Calculated properties

compound  space group  case  functional  remark  result  measured
CaCs2ClI3  No. 71  (010)-oriented surface, 9.1 Å thick film  SevenNet-l3i5 (machine-learned potential)  -  surface energy 0.1 J/m²  -
Pb3S2Se  No. 15  (010)-oriented surface, 12.7 Å thick film  HSE06 hybrid DFT  -  theoretical smallest direct gap 1.653 eV  -
WVS4  Pmma  sheet, 2 layers  PBEsol+DMFT  -  largest lasting moment of a d shell in the paramagnet 0.320 μB; largest instantaneous moment of a d shell 1.802 μB; mass enhancement of the quasiparticles 1.234  -
ZrGe2O6  No. 15  La_Zr, 1/4 substitution  HSE06 hybrid DFT  -  theoretical widest gap near the Fermi level 5.004 eV; theoretical gap between filled and empty levels 0.416 eV; net spin moment of the cell 1 μB; largest spin moment on one atom 0.346 μB  -
Cd2Cu2Ba2S5  No. 12  Ag_Cu, 1/6 substitution  optB88-vdW  doubtful: it includes the strain energy of another functional's geometry  substitution energy 0.2 eV  -
TiCoGa2  -  (001) film, about 9 Å thick (on the ordered crystal's own axes)  DFT-LDA  -  density of states within about 0.2 eV of the Fermi level 0.489 states/eV per atom  -
MgNiN  P4/mmm  -  DFT (PBEsol)  -  energy of formation -0.4 eV per atom  -
RbICl  No. 2  Cs_Rb, 1/10 substitution  vdW-DF-C09  doubtful: it includes the strain energy of another functional's geometry  substitution energy -0.2 eV  -
In3Se4  No. 12  -  r2SCAN+SOC  -  theoretical band gap 0.0 eV  In3Se4 (phase not stated): optical gap = 0.55 eV (approximate, self-doped n-type)
Al3AgAs2Te2  No. 115  S_Te, 1/8 substitution  evGW@r2SCAN  -  theoretical widest gap near the Fermi level 1.553 eV; theoretical gap between filled and empty levels 1.553 eV  -
Mo3Nb2S7Se3  No. 8  2D sheet, N = 2 layers  optB88-vdW  doubtful  work function 6.1 eV  -
PdZr2H2  -  (100) slab, thickness ~8 Å, O replacing the outermost H atoms  r2SCAN meta-GGA  -  work function 3.6 eV  -
AuCu  I41/amd  (110) surface, 12.0 Å film  HSE06 hybrid DFT  doubtful: it includes the strain energy of another functional's geometry  surface energy 1.2 J/m²  -
Ni8LaCa3  No. 160  neutral V_Ca (next to 4 Ca and 12 Ni), relative to the pure elements, supercell of 36 atoms  HSE06 hybrid DFT  doubtful: it includes the strain energy of another functional's geometry  defect formation energy 0.3 eV  -
MgCu2SbS4  I-42m  neutral Cu vacancy, 32-atom cell  r2SCAN meta-GGA  -  density of states within about 0.4 eV of the Fermi level 0.302 states/eV per atom  -
Cu3Au-type Pt3Ti  -  Cu_Ti, 1/8 substitution  DFT (PBEsol)  doubtful  density of states within about 0.4 eV of the Fermi level 0.468 states/eV per atom  -
Ti8Al  I4/mmm  Ta substituting for Ti (next to 2 Al and 10 Ti), 1 in 24  r2SCAN+SOC  -  density of states within about 0.4 eV of the Fermi level 1.210 states/eV per atom  -
AlTi2  No. 62  (001)-oriented surface, 12.6 Å thick film  HSEsol  -  density of states within about 0.2 eV of the Fermi level 0.552 states/eV per atom  -
TaNb7AsP7  P2  neutral Ta-on-Nb antisite (site 1 of 5), 32-atom cell, from the pure elements  r2SCAN+SOC  doubtful: it includes the strain energy of another functional's geometry  defect formation energy 0.2 eV  -
ordered GaP0.125As0.875  No. 25  neutral V_Ga (site 5 of 5), 32 atoms/cell  HSE06 hybrid DFT  -  theoretical widest gap near the Fermi level 0.779 eV; theoretical gap between filled and empty levels 0.000 eV  -
PtFeSc2  No. 123  (110)-oriented surface, 11.2 Å thick film  HSE06 hybrid DFT  -  net moment 0.4 μB per atom  -
InAuSb  No. 216  -  DFT (PBEsol)  -  density of states within about 0.2 eV of the Fermi level 0.563 states/eV per atom; mean Fermi velocity 7.961 10⁵ m/s  -
ordered CdSe0.5Te0.5  No. 129  (100)-oriented surface, 8.3 Å thick film  PBEsol+D3(BJ)  doubtful: it includes the strain energy of another functional's geometry  surface energy 0.5 J/m²  -
fluorite-type Sn2Pt  -  Al_Sn, 1/16 substitution  r2SCAN meta-GGA  -  lattice constant a 6.442 Å; mean distance from the doped site to its 4 nearest neighbours 2.692 Å; change in volume per atom -1.929 %  -
Au3Ag3In2  P3m1  -  PET-OMat-S (machine-learned potential)  -  lowest optical phonon at the zone centre (negative if imaginary) 12.46 cm⁻¹  -
Bi2Sc2Sr2S  No. 139  (100)-oriented surface, 12.2 Å thick film  HISS  -  theoretical band gap 0.0 eV  -
Ta15Sc2Nb13C15  Cm  far pair  DFT (PBEsol)  doubtful: the reference from which the result counts may be unsound  interaction energy of the pair (negative for attraction) -0.079 eV  -
ZnLaPS  No. 166  (11-20)-oriented surface, 8.6 Å thick film  MACE-MPA-0 (machine-learned potential)  -  surface energy 0.6 J/m²  -
gamma2-Mn5Al8  R3m  Na substituting for Mn (next to 3 Al and 9 Mn), 1 in 10  r2SCAN meta-GGA  doubtful  net spin moment of the cell 26.3 μB  -
ordered Mg0.5Cd0.25Zn0.25O  No. 6  Ag_Cd (site 1 of 2), 1/4 substitution  DFT-LDA  -  net spin moment of the cell 1 μB; largest spin moment on one atom 0.334 μB  -
PtCo4  No. 87  -  PET-OMat-S (machine-learned potential)  without LO-TO splitting  top optical phonon 234 cm⁻¹  -
ordered Cs0.5K0.5CdP  No. 164  (11-20)-oriented surface, 8.8 Å thick film  DFT (PBEsol)  -  electron affinity 2.6 eV  -